| Crystal | Space group | System | Method | Remark | Result |
|---|---|---|---|---|---|
| 4H-SiC | P63mc | P on C's site next to interstitial N, in its lowest form at each charge | HSE06 | not checked against measurements | relaxation volume ΔV<sub>rel</sub> of the 0 charge state 21.3 Å³; strain derivative of the formation energy in charge state 0 under tensile biaxial strain in the (001) plane -679 meV/%; strain sensitivity of the defect formation energy under [100] uniaxial tensile stress, signed minimum over orientations (q = 0) -348 meV/%; strain sensitivity of the defect formation energy under [100] uniaxial tensile stress, signed maximum over orientations (q = 0) -139 meV/% |
| wurtzite GaN | P63mc | Zn on Ga's site, in its lowest form at each charge | DD-r2SCAN | not checked against measurements | relaxation volume (charge state -1, electron reservoir at the VBM) 1.9 Å³; relaxation volume in charge state -1 with the Fermi level at the conduction band minimum -4.1 Å³; dE_f/dε_∥ ((001) biaxial strain, tension positive, charge state -1, E<sub>F</sub> = E<sub>VBM</sub>) -11 meV/%; formation energy change per unit tensile strain under [100] uniaxial stress, q = -1, E<sub>F</sub> at the valence band maximum -4 meV/% |